[SevenNet-l3i5+D3(BJ) (machine-learned potential)] cubic perovskite barium metasilicate (space group Pm-3m): arithmetic mean of the Voigt and Reuss shear moduli = 107.9 GPa, VRH-averaged elastic modulus E = 275.0 GPa, c11 = 257.3 GPa, c12 = 176.4 GPa, c44 = 202.9 GPa, Poisson's ratio (Voigt–Reuss–Hill average) = 0.275
[PET-OMat-S (machine-learned potential)] InAl4P4As (space group R3m): arithmetic mean of the Voigt and Reuss shear moduli = 41.20 GPa, VRH-averaged elastic modulus E = 104.2 GPa, c11 = 135.5 GPa, c12 = 46.39 GPa, c13 = 38.13 GPa, c33 = 148.3 GPa
[PET-MAD-S 1.6 (machine-learned potential)] orthorhombic Ta5Bi (space group Cmmm): arithmetic mean of the Voigt and Reuss shear moduli = 53.83 GPa, VRH-averaged elastic modulus E = 145.4 GPa, Poisson's ratio (Voigt–Reuss–Hill average) = 0.350, longitudinal acoustic velocity (polycrystalline average) = 3.779 km/s, transverse wave speed c_T in a polycrystalline solid = 1.814 km/s, Debye characteristic temperature from elastic data = 228.2 K
[MACE-MPA-0+D3(BJ) (machine-learned potential)] orthorhombic Ga3AlN3P (space group Ima2): arithmetic mean of the Voigt and Reuss shear moduli = 57.91 GPa, VRH-averaged elastic modulus E = 149.1 GPa, highest Γ-point phonon frequency of the simulation cell = 562.1 1/cm, energy difference ΔE with respect to the R3m ordered configuration = 5.621 meV/atom, Poisson's ratio (Voigt–Reuss–Hill average) = 0.287, Vickers hardness (empirical model) = 8.745 GPa
[MACE-MPA-0 (machine-learned potential)] cubic MnRhCoAl (space group P-43m): arithmetic mean of the Voigt and Reuss shear moduli = 90.74 GPa, VRH-averaged elastic modulus E = 234.1 GPa, highest Γ-point phonon frequency of the simulation cell = 348.9 1/cm, energy difference ΔE with respect to the F-43m ordered configuration = 31.41 meV/atom, Poisson's ratio (Voigt–Reuss–Hill average) = 0.290, longitudinal acoustic velocity (polycrystalline average) = 6.255 km/s
[PET-OMat-S (machine-learned potential)] orthorhombic Co5Mn3 (space group Pmm2): arithmetic mean of the Voigt and Reuss shear moduli = 115.1 GPa, VRH-averaged elastic modulus E = 241.7 GPa, Poisson's ratio (Voigt–Reuss–Hill average) = 0.050, longitudinal acoustic velocity (polycrystalline average) = 5.226 km/s, transverse wave speed c_T in a polycrystalline solid = 3.596 km/s, Debye characteristic temperature from elastic data = 528.6 K
[EAM (force field)] rhombohedral Fe2Co4Pd (space group R3m): arithmetic mean of the Voigt and Reuss shear moduli = 50.08 GPa, VRH-averaged elastic modulus E = 135.6 GPa, c11 = 248.4 GPa, c12 = 117.2 GPa, c13 = 94.87 GPa, c33 = 274.9 GPa
[PET-OMAD-S (machine-learned potential)] rhombohedral Pd3Cu2 (space group R-3m): arithmetic mean of the Voigt and Reuss shear moduli = 56.62 GPa, VRH-averaged elastic modulus E = 153.5 GPa, c11 = 274.6 GPa, c12 = 142.6 GPa, c13 = 118.5 GPa, c33 = 285.6 GPa
[PET-OMat-S (machine-learned potential)] orthorhombic Sc2Ir2Al (space group Immm): arithmetic mean of the Voigt and Reuss shear moduli = 44.16 GPa, VRH-averaged elastic modulus E = 119.8 GPa, Poisson's ratio (Voigt–Reuss–Hill average) = 0.357, longitudinal acoustic velocity (polycrystalline average) = 4.624 km/s, transverse wave speed c_T in a polycrystalline solid = 2.183 km/s, Debye characteristic temperature from elastic data = 279.2 K
[PET-OMat-S (machine-learned potential)] trigonal Ga2Al4As3Bi3 (space group P3m1): arithmetic mean of the Voigt and Reuss shear moduli = 25.71 GPa, VRH-averaged elastic modulus E = 64.91 GPa, c11 = 80.44 GPa, c12 = 27.83 GPa, c13 = 25.20 GPa, c33 = 93.15 GPa
[MACE-MPA-0 (machine-learned potential)] Cd4HgS3Te2 (space group Cm): arithmetic mean of the Voigt and Reuss shear moduli = 14.05 GPa, VRH-averaged elastic modulus E = 37.88 GPa, Poisson's ratio (Voigt–Reuss–Hill average) = 0.348, longitudinal acoustic velocity (polycrystalline average) = 3.303 km/s, transverse wave speed c_T in a polycrystalline solid = 1.595 km/s, Debye characteristic temperature from elastic data = 171.6 K
[GGA-PBEsol] InGa5PSb5 (space group P3m1): arithmetic mean of the Voigt and Reuss shear moduli = 28.71 GPa, VRH-averaged elastic modulus E = 72.73 GPa, c11 = 92.30 GPa, c12 = 33.78 GPa, c13 = 27.40 GPa, c33 = 106.4 GPa
[MACE-MPA-0 (machine-learned potential)] GeTiO3 (space group Pm-3m): arithmetic mean of the Voigt and Reuss shear moduli = 59.94 GPa, VRH-averaged elastic modulus E = 159.5 GPa, c11 = 271.9 GPa, c12 = 99.64 GPa, c44 = 46.85 GPa, Poisson's ratio (Voigt–Reuss–Hill average) = 0.331
[PET-MAD-S 1.6 (machine-learned potential)] tetragonal ScPt2Ag (space group P4/mmm): arithmetic mean of the Voigt and Reuss shear moduli = 66.02 GPa, VRH-averaged elastic modulus E = 173.2 GPa, c11 = 215.1 GPa, c12 = 114.9 GPa, c13 = 120.6 GPa, c33 = 241.0 GPa
[PET-OMAD-S+D3(BJ) (machine-learned potential)] trigonal InSb5Te9 (space group P3m1): arithmetic mean of the Voigt and Reuss shear moduli = 19.10 GPa, VRH-averaged elastic modulus E = 50.64 GPa, c11 = 74.81 GPa, c12 = 30.13 GPa, c13 = 40.73 GPa, c33 = 62.97 GPa
[vdW-DF2] trigonal magnesium antimonate (space group P-31m): arithmetic mean of the Voigt and Reuss shear moduli = 58.94 GPa, VRH-averaged elastic modulus E = 149.8 GPa, c11 = 246.5 GPa, c12 = 106.4 GPa, c13 = 51.43 GPa